With ωB97X-D3(BJ), we obtain for the gas-phase insertion Si(CH3)3(N(CH3)2) + SiH2 → CH3N(CH3)Si(CH3)2SiH2CH3 a Hirshfeld charge on the less positive Si at the reaction site in the product of 0.20 e and a Hirshfeld charge on the more positive Si at the reaction site in the product of 0.31 e.
With ωB97X-D3(BJ), we obtain for the gas-phase reaction Si(CH3)2(N(CH3)2)2 + cyclo[OSiH2OSiH2] → Si(CH3)2(N(CH3)2)(OSiH2OSiH2N(CH3)2) (second reactant: a molecular model of a siloxane ring of two Si; surface modeled: silica) a Hirshfeld charge on the less positive Si at the reaction site in the product of 0.41 e and a Hirshfeld charge on the more positive Si at the reaction site in the product of 0.47 e.